First-principles data

HSE06 predicts that a (110) slab of NdP<sub>3</sub>O<sub>9</sub> (neodymium metaphosphate) (C222<sub>1</sub>, No. 20) (terminated by NdO over 2 O, from the bulk band edges) (remark: 4f levels left out) has a conduction band minimum below the vacuum level of 0.28 eV.
r2SCAN predicts that a (110) slab of CsNbB<sub>2</sub>O<sub>6</sub> (Pmn2<sub>1</sub>, No. 31) (terminated by B over 2 O, from the bulk band edges) has an IP of 6.42 eV.
r2SCAN+rVV10 with HSE06 band edges predicts that substitutional P on the Te site in zinc blende cadmium telluride (F-43m, No. 216) (in the growth that favours it most) has a defect formation energy at the valence band maximum (q = +1) of 1.48 eV, a defect formation energy at the valence band maximum (q = 0) of 1.23 eV and a defect formation energy at the valence band maximum (q = -1) of 1.30 eV.
r2SCAN gives a (001) slab of Y<sub>2</sub>Ir<sub>5</sub>B<sub>4</sub> (Fmmm, No. 69) (terminated by 3 Ir over YB<sub>2</sub>) a workfunction of 4.85 eV.
HSE06 gives substitutional Y on the Ca site in aragonite calcium carbonate (Pnma, No. 62) a trap level E<sub>t</sub> − E<sub>v</sub> (+/−) of 4.40 eV and a trap depth E<sub>c</sub> − E<sub>t</sub> (+/−) of 1.82 eV.
HSE06 predicts that Au hopping between interstitial positions in zinc blende aluminum arsenide (charge state -1) has a migration barrier in all three dimensions of 0.78 eV.
r2SCAN+rVV10 with HSE06 band edges predicts that substitutional S on the F site in Sn(PF<sub>6</sub>)F (P1, No. 1) (site 1a at 0.03 0.95 0.43) (remark: further charges may be stable) has an unpaired electron count at charge +3 of 0.00, an unpaired electron count at charge +2 of 1, an unpaired electron count at charge +1 of 0.00, an unpaired electron count at charge 0 of 1 and an unpaired electron count at charge -1 of 0.00.
r2SCAN gives a (110) slab of L12 Pd<sub>3</sub>Sn (Pm-3m, No. 221) (terminated by a half layer of PdSn over 2 Pd) a surface energy σ of 1.50 J/m^2.